r²SCAN run on CaIr₂O₆ (space group No. 62) finished: first-neighbor distance r(Ir–O) = 1.93 Å, first-neighbor distance r(Ca–O) = 2.36 Å
r²SCAN run on Rh₂RuIrSe₈ (space group No. 10) finished: first-neighbor distance r(Ru–Se) = 2.47 Å, first-neighbor distance r(Ir–Se) = 2.49 Å, first-neighbor distance r(Rh–Se) = 2.49 Å
r²SCAN run on CuPtAsS₂ (space group No. 36) finished: first-neighbor distance r(Cu–S) = 2.24 Å, first-neighbor distance r(As–S) = 2.28 Å, first-neighbor distance r(Pt–S) = 2.42 Å
r²SCAN run on LiYbSb (space group No. 62) finished: first-neighbor distance r(Li–Sb) = 2.76 Å, first-neighbor distance r(Yb–Sb) = 3.16 Å
r2SCAN+U+rVV10 run on Cs₂CoI₄ (space group No. 62) finished: first-neighbor distance r(Co–I) = 2.59 Å, first-neighbor distance r(Cs–I) = 3.78 Å
r²SCAN run on Mn2Co3Si (space group Cmmm) finished: first-neighbor distance r(Co–Si) = 2.38 Å, first-neighbor distance r(Mn–Co) = 2.42 Å
r2SCAN+rVV10 run on C15H14F2N2O (space group P21212) finished: first-neighbor distance r(H–N) = 1.02 Å, first-neighbor distance r(C–H) = 1.08 Å, first-neighbor distance r(C–O) = 1.25 Å, first-neighbor distance r(C–F) = 1.35 Å, dNN(C–C) = 1.38 Å
r²SCAN run on CoRh₂ (space group No. 8) finished: first-neighbor distance r(Co–Rh) = 2.54 Å, dNN(Rh–Rh) = 2.59 Å
r²SCAN run on Ba2RuNbO6 (space group Fm-3m) finished: first-neighbor distance r(Nb–O) = 2.00 Å, first-neighbor distance r(Ru–O) = 2.05 Å, first-neighbor distance r(Ba–O) = 2.86 Å
r²SCAN run on ScMg₃Cu₄ (space group No. 123) finished: first-neighbor distance r(Mg–Cu) = 2.73 Å, first-neighbor distance r(Sc–Cu) = 2.74 Å
r²SCAN run on TiPd₉In₂ (space group No. 123) finished: dNN(Pd–Pd) = 2.73 Å, first-neighbor distance r(Ti–Pd) = 2.73 Å, first-neighbor distance r(Pd–In) = 2.80 Å
r²SCAN run on CoRh4ZnGa2 (space group P4/mmm) finished: first-neighbor distance r(Co–Rh) = 2.58 Å, first-neighbor distance r(Rh–Ga) = 2.58 Å, first-neighbor distance r(Rh–Zn) = 2.59 Å
r2SCAN+U+rVV10 run on Mn₂VBr₆ (space group No. 12) finished: first-neighbor distance r(V–Br) = 2.65 Å, first-neighbor distance r(Mn–Br) = 2.69 Å
r²SCAN run on Ti₂Sn₃ (space group No. 64) finished: first-neighbor distance r(Ti–Sn) = 2.78 Å
r²SCAN run on Gd3Y13O24 (space group P1) finished: first-neighbor distance r(Y–O) = 2.25 Å, first-neighbor distance r(Gd–O) = 2.27 Å
r²SCAN run on TmHO (space group No. 216) finished: first-neighbor distance r(Tm–H) = 2.24 Å, first-neighbor distance r(Tm–O) = 2.24 Å
r²SCAN run on CeBiPuO₂ (space group No. 107) finished: first-neighbor distance r(Ce–O) = 2.33 Å, first-neighbor distance r(Pu–O) = 2.33 Å, first-neighbor distance r(Bi–Pu) = 3.52 Å
r²SCAN run on Pm(OH)3 (space group P63/m) finished: first-neighbor distance r(O–H) = 0.96 Å, first-neighbor distance r(Pm–O) = 2.49 Å
r²SCAN run on NiIr3 (space group C2/m) finished: dNN(Ir–Ir) = 2.64 Å, first-neighbor distance r(Ni–Ir) = 2.65 Å
r²SCAN run on Mg₁₄SiBi (space group No. 38) finished: first-neighbor distance r(Mg–Si) = 3.03 Å, dNN(Mg–Mg) = 3.10 Å, first-neighbor distance r(Mg–Bi) = 3.12 Å
r2SCAN+rVV10 run on NaTlGe₂Cl₆ (space group No. 15) finished: first-neighbor distance r(Ge–Cl) = 2.33 Å, first-neighbor distance r(Na–Cl) = 2.81 Å, first-neighbor distance r(Tl–Cl) = 3.19 Å
r²SCAN run on PtCu₄Au₅ (space group No. 123) finished: first-neighbor distance r(Cu–Au) = 2.66 Å, first-neighbor distance r(Pt–Au) = 2.85 Å
r2SCAN+U run on Y₂VO₅ (space group No. 19) finished: first-neighbor distance r(V–O) = 1.77 Å, first-neighbor distance r(Y–O) = 2.20 Å
r²SCAN run on Au₈Zn₂Al (space group No. 12) finished: first-neighbor distance r(Au–Al) = 2.60 Å, first-neighbor distance r(Au–Zn) = 2.64 Å